DFT (r2SCAN) gives the (100) surface of V7W2Mo2 (C2/m) (16.2 Å film) a work function Φ of 3.44 eV.
DFT-PBEsol predicts that the (010) surface of CrFe2Rh3 (Cmmm) (11.2 Å film) (remark: doubtful) has a work function Φ of 4.84 eV.
DFT-PBEsol predicts that tetragonal Nb5Se4(101) (I4/m, No. 87) (9.7-Å-thick slab) has a work function Φ of 3.83 eV.
hybrid DFT (HSE06) predicts that hexagonal SrAgIn(10-10) (P-62m, No. 189) (20.2-Å-thick slab) has a work function Φ of 2.58 eV.
DFT-PBEsol predicts that a (110) slab of YPtPdIn (thickness t ≈ 12 Å) has a work function Φ of 3.70 eV.
hybrid DFT (HSE06) predicts that a (010) slab of VNi2Ge (thickness ≈ 8 Å, indices referred to the ordered cell) has a work function Φ of 4.66 eV.
DFT-PBEsol gives tetragonal Hf2FeIn(110) (P4/mmm, No. 123) (4.3-Å-thick slab) a work function Φ of 4.13 eV.
DFT (LDA) predicts that monoclinic Ca3Ni2Ga4(010) (C2/m, No. 12) (4.3-Å-thick slab) has a work function Φ of 3.04 eV.
DFT-PBEsol predicts that tetragonal BaAgBi(100) (P4/nmm, No. 129) (12.4-Å-thick slab) has a work function Φ of 3.09 eV.
mBEEF predicts that orthorhombic CrPdAs(010) (Pnma, No. 62) (5.7-Å-thick slab) has a work function Φ of 4.71 eV.
DFT (r2SCAN) gives tetragonal RhCo8(100) (I4/mmm, No. 139) (3.7-Å-thick slab) a work function Φ of 4.30 eV.
hybrid DFT (HSE06) predicts that a (101) film of MnFe2Al3 (about 8 Å thick ({310} on the underlying cubic axes), with In for the outermost Al) (remark: doubtful) has a work function Φ of 4.12 eV.
r2SCAN+SOC predicts that the (110) surface of Ti3W2Zn (P4/mmm) (6.7 Å film) has a work function Φ of 4.65 eV.
DFT (r2SCAN) gives tetragonal LaYAgAl(110) (P4mm, No. 99) (10.1-Å-thick slab) a work function Φ of 3.09 eV.
HSEsol predicts that monoclinic Zr2Ta3Ge4(010) (P21/c, No. 14) (10.4-Å-thick slab) has a work function Φ of 3.66 eV.
DFT-PBEsol predicts that tetragonal YNi4Sn6(001) (I-42m, No. 121) (9.3-Å-thick slab) has a work function Φ of 4.53 eV.
rev-vdW-DF2 predicts that a freestanding sheet of monoclinic GeBiSbTe4 (Pm, No. 6) (2 monolayers) (remark: doubtful) has a work function Φ of 5.38 eV.
DFT (LDA) predicts that a sheet of TaSSe (R3m) (2 layers) (remark: doubtful) has a work function Φ of 6.04 eV.
DFT (LDA) gives a bismuth-on-tin substitution in a sheet of TiNiSnS3 (1-in-6 replacement) (remark: doubtful) a work function Φ of 4.57 eV.
DFT (r2SCAN) gives trigonal Ba2Rh(11-20) (P-3m1, No. 164) (8.8-Å-thick slab) a work function Φ of 2.24 eV.
hybrid DFT (HSE06) gives a (100) slab of LuAu3 (approx. thickness 7 Å, Ag instead of the outermost Au) a work function Φ of 4.01 eV.
DFT-PBEsol gives tetragonal LaYBC2(100) (I4mm, No. 107) (9.4-Å-thick slab) (remark: doubtful: the cell's symmetry or starting geometry may have kept it from a lower structure) a work function Φ of 3.61 eV.
hybrid DFT (HSE06) gives the (100) surface of Sc3FeC4 (Immm) (5.0 Å film) a work function Φ of 3.66 eV.
r2SCAN+SOC predicts that tetragonal Nb2IrSi2(100) (P4/mbm, No. 127) (12.2-Å-thick slab) has a work function Φ of 4.30 eV.
HSEsol gives tetragonal TiTa2Ru4Al(110) (P4/mmm, No. 123) (8.7-Å-thick slab) a work function Φ of 4.72 eV.
r2SCAN+rVV10 predicts that the (10-10) surface of Ti2Al (P63/mmc) (3.9 Å film) has a work function Φ of 4.03 eV.
DFT (r2SCAN) gives trigonal Hf2ZrC2N(10-10) (P-3m1, No. 164) (11.3-Å-thick slab) a work function Φ of 4.46 eV.
DFT-PBEsol gives a phosphorus-on-selenium substitution (next to 3 Sn) in a sheet of Sn3TeSe8 (1-in-24 replacement) a work function Φ of 5.68 eV.
hybrid DFT (HSE06) gives tetragonal Sc4FeZn3(110) (P4/mmm, No. 123) (6.8-Å-thick slab) (remark: doubtful) a work function Φ of 3.82 eV.
hybrid DFT (HSE06) predicts that tetragonal Zr2TaFe(110) (P4mm, No. 99) (10.9-Å-thick slab) has a work function Φ of 4.08 eV.
hybrid DFT (HSE06) predicts that a (001) slab of Hf2O (thickness t ≈ 8 Å) has a work function Φ of 3.28 eV.
DFT-PBEsol predicts that tetragonal Ca6ZnGa(100) (I4/mmm, No. 139) (10.5-Å-thick slab) has a work function Φ of 2.95 eV.